Ni5 Pr1 (P6/mmm, #191) by r2SCAN meta-GGA → density 8.70 g/cm³, energy above competing phases -35 meV/atom, states at Fermi level 0.72 per eV per atom [expt.: density = 8.55 g/cm³ (CaCu5 type, X-ray density from lattice constants)]
Co2 Mn1 Ni2 Th1 (Cmmm, #65) by r2SCAN meta-GGA → density 9.96 g/cm³, cohesive energy 4.83 eV/atom, states at Fermi level 0.67 per eV per atom
As2 Cr1 O7 (P1, #1) by r2SCAN+U → density 4.38 g/cm³
LiSiON (Pmn21) by r2SCAN meta-GGA → density 2.79 g/cm³, energy above competing phases 39 meV/atom, cohesive energy 5.47 eV/atom